Simulation summary

Crystal, Space group, System, Functional, Remark, Result, lab value
rhombohedral YSc4N5 (yttrium scandium nitride), R-3m, -, PET-OMAD-S (machine-learned potential), -, K_0 195 GPa, -
CoCO3, R-3c, "+3% uniaxial strain along [0001], other dimensions held", CHGNet 0.3.0 (machine-learned potential), -, strain energy 1.363 meV/atom; applied uniaxial stress (σ > 0 for tension) 1.809 GPa, -
orthorhombic ErCoGe (erbium cobalt germanide), Pnma, -, DFT-PBE, -, average volume per atom 17.1 A^3/atom, -
rhombohedral ordered AlAs0.5P0.5, R3m, under biaxial strain of +1% in the (11-20) plane, DFT-PBEsol, without LO-TO splitting, maximum zone-center phonon frequency (no LO-TO splitting) 431 cm⁻¹, -
cubic Fe3S4 (iron sulfide), Fd-3m, -, DFT-PBEsol, -, ΔH_f -0.50 eV/atom, -
LiAgBrI, R3m, -, DFT-PBE, -, theoretical band gap 1.97 eV, -
monoclinic Ti3GeO8, Pm, -, DFT-PBE, -, average volume per atom 16.2 A^3/atom, -
Y2WO6, Cmce, on the lattice of Bi2WO6, DFT-PBE, doubtful, m_h* (harmonic average over directions) 1.797 m_e, -
ScInSe2Te, -, 2D form, HSE06+D3(BJ), doubtful, ionization energy 5.27 eV, -
tetragonal Ba8As4OH2, I4/mmm, -, DFT-PBEsol, -, average volume per atom 29.7 A^3/atom, -
B2 TiRu, -, uniaxial strain ε = +1.2% along [110], DFT-PBE, without LO-TO splitting, maximum zone-center phonon frequency (no LO-TO splitting) 222 cm⁻¹, -
cubic CaF2, -, uniaxial strain ε = +1% along [001], GW (G₀W₀@PBE), -, theoretical lowest direct bandgap 10.64 eV, "unstrained CaF2 (fluorite, Fm-3m): smallest direct gap 11.7 eV (single crystal, Γ15-Γ1 interband transition, above exciton peak, reflection spectra)"
trigonal Zn3S2Se, P3m1, under biaxial strain of +1% in the (0001) plane, DFT-PBEsol, -, out-of-plane strain normal to (0001) -0.631 %, -
MnP2GeTe6, -, 2D form, DFT (LDA), -, net magnetization 0.00 μ_B/atom, -
orthorhombic K4Cu3FeF12 (potassium copper iron fluoride), Amm2, -, PBE+U, -, length of lattice vector a 4.039 Å; unit-cell edge length b 8.377 Å; lattice constant c 16.92 Å, -
hcp Y, P63/mmc, at 8 GPa, WC, -, mean density of states in a window of roughly ±0.2 eV centred on E_F 1.804 states/eV per atom; average Fermi velocity 2.692 10⁵ m/s, -